Within DD-r²SCANH, FeOCl-type zirconium nitride iodide is found to have a theoretical band gap of 2.60 eV.
Within PBEsol, Pb substituting for In (site 5 of 7) in In7P6Sb (space group Cm) (1 in 21) (remark: doubtful) is found to have a net spin moment of the cell of 0.243 μB and a largest spin moment on one atom of 0.037 μB.
Within HSE06, a neutral O vacancy (V_O) in YSO (space group Cmce) (calculated in a cell of 36 atoms) is found to have a mean outward shift of the defect site's first shell of neighbours of 0.043 Å and a largest shift of a host atom of 0.063 Å.
Within TASK, substitutional O on the N site (O_N) in a sheet of AlB₂N₃ (8.33% O substitution) is found to have an ionization potential of 1.95 eV.
the (001) SrPS₄ surface (space group P1̄) (14.9 Å thick layer) was studied in r2SCAN, where its electron affinity equals 3.56 eV.
Within MS-PBEl, the (010) surface of Ca2PtAu (space group Amm2) (7.8 Å film) (remark: doubtful: it includes the strain energy of another functional's geometry) is found to have a surface energy of 0.86 J/m².
Within optB88-vdW, substitutional In on the Al site (In_Al) in Sc₃CoAl₃Sn₂ (space group P31m) (1-in-9 replacement) is found to have a density of states within about 0.4 eV of the Fermi level of 0.479 states/eV per atom.
Within r2SCAN, a (101) slab of Ti₅Sb₃ (thickness ≈ 7 Å, Hf substituted for the outermost Ti) is found to have a density of states within about 0.2 eV of the Fermi level of 0.880 states/eV per atom.